DFT results

compound & symmetry & case & method & remark & result \\
\hline
Ag$_{2}$Pd$_{4}$Zn & #71 & - & PBEsol & - & density of states within about 0.2 eV of the Fermi energy 0.608 states/eV per atom \\
H$_{6}$N$_{4}$NiO$_{4}$ & #12 & - & GAM & - & absorption edge at α = 10 μm⁻¹ 2.525 eV; reflectivity R(λ = 589 nm) 16.12 %; real refractive index (589 nm) 2.340; optical extinction coefficient at a wavelength of 589 nm 0.057; real refractive index (193 nm) 1.182; optical extinction coefficient at a wavelength of 193 nm 0.105 \\
Hf$_{2}$Nb$_{3}$Te$_{4}$ & #8 & +2.4% shear strain between [001] and [010] & PET-OMAD-S (machine-learned potential) & - & energy difference ΔE with respect to the unstrained lattice 2.397 meV/atom; τ$_{shear}$ 1.438 GPa \\
AuMgNb & #194 & - & PET-MAD-S 1.6 (machine-learned potential) & - & wavenumber of the lowest-lying optical phonon at the Brillouin zone centre (negative if imaginary) 63.84 cm⁻¹ \\
CeMnFeGe2 & I-4m2 & - & r2SCAN & - & total magnetic moment per atom 1.2 μ_B/atom \\
InGa5B2P8 & R3m & - & r2SCAN & - & volume 19 Å^3/atom \\
As$_{2}$NiRuTi$_{2}$ & #122 & - & HSE12s & - & calculated smallest valence-to-conduction band gap at the same k-point 0.851 eV \\
Ba$_{2}$BiBr & #166 & - & HSE06 & - & calculated smallest valence-to-conduction band gap at the same k-point 1.585 eV; shear modulus (VRH average) 11.45 GPa; Young's modulus (Voigt–Reuss–Hill average) 28.82 GPa; elastic stiffness coefficient c$_{11}$ 40.21 GPa; elastic stiffness coefficient c$_{12}$ 14.31 GPa; elastic stiffness coefficient c$_{13}$ 13.32 GPa \\
As$_{3}$HfLaZn & #11 & -1.2% uniaxial strain along [001] & PBEsol & - & volume 22 Å^3/atom \\
AuNiSn$_{4}$ & #123 & - & r2SCAN & - & reflectivity R(λ = 589 nm) 68.88 %; real refractive index (589 nm) 2.410; optical extinction coefficient at a wavelength of 589 nm 4.399; real refractive index (193 nm) 0.878; optical extinction coefficient at a wavelength of 193 nm 2.157 \\
Ca$_{2}$GeMgN & #123 & - & PBEsol & - & volume 19 Å^3/atom \\
HfZn$_{4}$Zr & #71 & - & MACE-MPA-0 (machine-learned potential) & - & enthalpy of formation -0.3 eV per atom \\
CuS$_{2}$Tl & #115 & - & PBEsol+D3(BJ) & - & bulk modulus B$_{0}$ 75 GPa \\
GeNiTi & #189 & - & PET-OMat-S (machine-learned potential) & - & enthalpy of formation -0.6 eV per atom \\
Nb$_{4}$Rh$_{5}$V & #123 & -1.5% biaxial strain in the (001) plane & PET-OMat-S (machine-learned potential) & - & energy difference ΔE with respect to the unstrained lattice 6.181 meV/atom; ⟨σ$_{∥}$⟩ (tension positive) -4.413 GPa \\
Cl$_{6}$MnTi & #148 & +2.25% shear strain between [11-20] and [0001] & PBEsol & - & total magnetic moment per atom 0.6 μ_B/atom \\
Co$_{4}$MnNi$_{4}$ & #139 & - & PBEsol & - & enthalpy of formation 0.0 eV per atom \\
Cd$_{2}$SSn$_{2}$Te$_{3}$ & #47 & - & r2SCAN & - & density 6.465 g/cc; ⟨d$_{NN}$⟩ 2.965 Å; cell length a 4.259 Å; b 6.177 Å; c 8.563 Å; mean distance between the cadmium site and the 6 closest atoms 3.043 Å \\
BaCrO$_{4}$ & #88 & -1.5% uniaxial strain along [100], other dimensions held & PBEsol & - & conduction-band effective mass 3.40 mₑ \\
tetragonal perovskite O$_{3}$SnSr & - & +3% biaxial strain in the (001) plane & N12 & doubtful & harmonic mean of the directional hole effective masses 1.859 mₑ \\
BaLaPSe & #160 & on the lattice of SrLaPSe & PBEsol & doubtful & harmonic mean of the directional hole effective masses 0.569 mₑ \\
GaRh$_{6}$Ta & #123 & - & PET-OMat-S (machine-learned potential) & - & elastic stiffness coefficient c$_{44}$ 147.0 GPa; Poisson's ratio (Voigt–Reuss–Hill average) 0.304; isotropic aggregate V$_{P}$ 5.325 km s⁻¹; transverse acoustic velocity v$_{T}$ in polycrystalline form 2.824 km s⁻¹; θ$_{D}$ from the mean sound velocity 385.4 K \\
Ba2SrZr3O9 & Cmm2 & - & SevenNet-l3i5 (machine-learned potential) & - & wavenumber of the lowest-lying optical phonon at the Brillouin zone centre (negative if imaginary) -42.66 cm⁻¹ \\
La4IrRh3Au2 & Cm & - & r2SCAN & - & cell length a 8.008 Å; b 7.884 Å; c 7.629 Å; density 10.37 g/cc; ⟨d$_{NN}$⟩ 2.785 Å; interaxial angle β in the conventional cell 105.3 ° \\